Calculated properties

ordered Cd0.8Zn0.2Se0.2Te0.8 (Cm, No. 8), (0 1 0) surface, 6.7 Å film
functional: PBEsol
EA: 3.77 eV

AuCoO2 (R-3m), (11-20) surface, 10.0 Å film
functional: HSE06
remark: doubtful: it includes the strain energy of another functional's geometry
surface formation energy: 1.11 J m-2

BiSbAs2 (Pm)
functional: r2SCAN
cell volume per atom: 27.8 Å3/atom

CoIn (P6/mmm, No. 191)
functional: r2SCAN+rVV10
theoretical E_gap: 0.00 eV

PdPtSb2 (P-3m1, No. 164), neutral H interstitial defect, 36-atom cell, from the pure elements
functional: r2SCAN+SOC
remark: doubtful: it includes the strain energy of another functional's geometry
formation energy E_f: 1.11 eV

Ti2NbPt3 (Imma), (001) surface, 17.7 Å film
functional: GAM
net magnetization: 0.00 μB/atom

PbTe2 (Pnnm), (001) surface, 11.8 Å film
functional: r2SCAN
surface formation energy: 0.24 J m-2

Ti4N2PSb (P-6m2, No. 187), neutral Sb on the P site, 32-atom cell
functional: TM
electronic density of states near the Fermi level (within about 0.4 eV): 0.502 states/eV per atom

In4Ga2N5As (P1, No. 1), neutral Ga on the In site (site 1 of 4), 24-atom cell, from the pure elements
functional: rev-vdW-DF2
remark: doubtful: it includes the strain energy of another functional's geometry
formation energy E_f: -1.09 eV

ordered Sn0.5GeSi1.5N4 (Imm2, No. 44)
functional: evGW0@PBEsol
theoretical widest band gap in the vicinity of the Fermi level: 3.452 eV
theoretical gap between the highest occupied and lowest unoccupied levels: 3.452 eV

Sr2SbSnAs (P-1, No. 2), substitutional Si impurity at the As site, 1 in 6
functional: r2SCAN+D3(BJ)-ATM
cell spin magnetic moment: 1 μ_B
largest on-site spin moment: 0.208 μ_B

ordered In0.25Al0.75P0.5Sb0.5 (C2, No. 5)
functional: r2SCAN
isotropic aggregate V_S: 3.048 km/s
Θ_D (elastic): 341.6 K

HfCu4Zn4 (I4/mmm, No. 139), (1 1 0) surface, 11.9 Å film
functional: N12
theoretical E_gap: 0.00 eV

YNi2B2C (I4/mmm), (100) surface, 5.3 Å film
functional: r2SCAN+rVV10
work function Φ: 4.12 eV

BaSr4Ca8 (C2/m, No. 12), (1 1 0) surface, 5.2 Å film
functional: PBEsol
electronic density of states near the Fermi level (within about 0.2 eV): 1.419 states/eV per atom

YScCu2 (P4/mmm, No. 123), (1 1 0) surface, 7.0 Å film
functional: HSE06
theoretical E_gap: 0.00 eV

Sn2BiSbSe5 (Cm), (010) surface, 11.7 Å film
functional: HSE06
EA: 3.61 eV

InAlTe3 (R3m, No. 160), 2D form, 1 layer
functional: rVV10
electronic density of states near the Fermi level (within about 0.2 eV): 0.370 states/eV per atom

Hg2OCl (C2/c, No. 15), neutral O monovacancy, 32-atom cell
functional: r2SCAN
mean outward displacement of first-shell atoms from the defect site: -0.075 angstrom
largest displacement magnitude among host-lattice atoms: 0.608 angstrom

CaScPt2Ga2 (P-3m1, No. 164), substitutional Nb impurity at the Sc site, 1 in 6
functional: r2SCAN+SOC
electronic density of states near the Fermi level (within about 0.4 eV): 0.524 states/eV per atom

CaMgY2 (P4mm, No. 99), neutral Y on the Mg site, 32-atom cell, from the pure elements
functional: PBEsol
formation energy E_f: 0.63 eV

In4Se3S (P63mc), Bi substituting for Se (site 3 of 3), 1 in 18
functional: HSE06+D3(BJ)
substitution energy: 2.56 eV

TiCoSi (P21/m), (010) surface, 5.5 Å film
functional: vdW-DF2
electronic density of states near the Fermi level (within about 0.2 eV): 1.004 states/eV per atom

Mg3Y4Ir (P4/mmm, No. 123), neutral Y monovacancy (14-fold site), 32-atom cell
functional: r2SCAN+SOC
electronic density of states near the Fermi level (within about 0.4 eV): 0.777 states/eV per atom

ordered Zr0.5Ti0.5Sb (P2_1, No. 4), (0 0 1) surface, 11.0 Å film
functional: r2SCAN
avg. NN distance r_NN: 2.846 angstrom
film thickness measured between the outermost atomic centers: 10.50 angstrom
shortest interatomic contact: 2.800 angstrom

BaTa2O6 (P-31m, No. 162), (10-11) surface, 10.7 Å film
functional: HSE06
theoretical smallest valence-to-conduction band gap at the same k-point: 6.069 eV
experiment: bulk BaTa2O6 (tetragonal, P4/mbm): band gap 3.8 eV

TlMnAlF6 (P312, No. 149), neutral H interstitial defect, 27-atom cell
functional: HSE06
theoretical gap between the highest occupied and lowest unoccupied levels: 3.278 eV
cell spin magnetic moment: 14 μ_B
largest on-site spin moment: 4.648 μ_B

ReTe2 (P-1, No. 2), 2D form, 2 layers
functional: MVS
EA: 3.98 eV

TaPt (Pmma), (110) surface, 9.5 Å film
functional: MS0
remark: doubtful: it includes the strain energy of another functional's geometry
surface formation energy: 2.70 J m-2

Zn3STe2 (Imm2, No. 44)
functional: HISS
theoretical smallest valence-to-conduction band gap at the same k-point: 2.361 eV

Sn6CGe5 (P1), Si substituting for Ge (site 5 of 5), 1 in 10
functional: rMS-RPBEl
electronic density of states near the Fermi level (within about 0.4 eV): 0.180 states/eV per atom

WPt8 (I4/mmm)
functional: r2SCAN-L
remark: doubtful: it includes the strain energy of another functional's geometry
formation energy per atom: -0.17 eV atom⁻¹